compound	case	method	remark	result
amorphous-phase InGaZnO4	In atom (bonded to 6 O; 3.15 Å from the defect) at interstitial H (charge +1; as a hydroxyl; nearest metals Ga at 2.4 Å, Zn at 2.5 Å, Zn at 2.7 Å, Zn at 2.8 Å and Ga at 3.0 Å)	HSE06 on r2SCAN geometries	such values missed their lab check, which had only other elements; a learned potential made the glass	C_Q(¹¹⁵In) -95 MHz
gaseous IrF(CO)	name: carbonylfluoroiridium	PBE0-D3(BJ)//ωB97X-D3(BJ)	the singlet is spin-contaminated, so the true gap is probably about twice this	singlet energy relative to the triplet (without ZPE) 0.23 eV
the gas-phase dissociation GeH2(NMe2)⁺ → GeH2⁺ (as loosely held pieces) + NMe2	-	ωB97M-V//ωB97X-D3(BJ)	not checked against measurements	ΔE_diss(0 K) 4.29 eV
interstitial F in a stack of monoclinic HfO2(010) between TiN(001) electrodes	2.3 Å inside the electrode from interface 1, 9.4×10¹³ per cm²	LAK	one site in one model; the defect moves or rebonds away from this site; only its sign was checked against measurements	Δφ_bn (positive if EWF rises) -0.01 eV